Computed values

DD-RSH-CAM predicts that a Ga substitutional on W (Ga_W) in WO3 in P2_1/c has a zero-phonon energy for hole capture at a centre of charge +1 of 1.97 eV, a Franck-Condon shift dFC for capture of a hole by a center of charge +1 of 1.57 eV, an average phonon energy ⟨ħω⟩ for hole trapping at a defect of charge +1 of 77 meV, a lower limit on the Huang–Rhys factor for hole capture by a center of charge +1 of 20.4 and a classical hole capture barrier (q = +1) of 0.03 eV.

HSE06 predicts that a Nb substitutional on Ga (Nb_Ga) in α-Ga2O3 in R-3c has a zero-phonon energy for hole capture at a centre of charge +1 of 3.76 eV, a Franck-Condon shift dFC for capture of a hole by a center of charge +1 of 1.12 eV, an average phonon energy ⟨ħω⟩ for hole trapping at a defect of charge +1 of 78 meV, a lower limit on the Huang–Rhys factor for hole capture by a center of charge +1 of 14.5, a classical hole capture barrier (q = +1) of 1.55 eV and a luminescence peak if a centre of charge +1 captures a hole radiatively of 2.64 eV.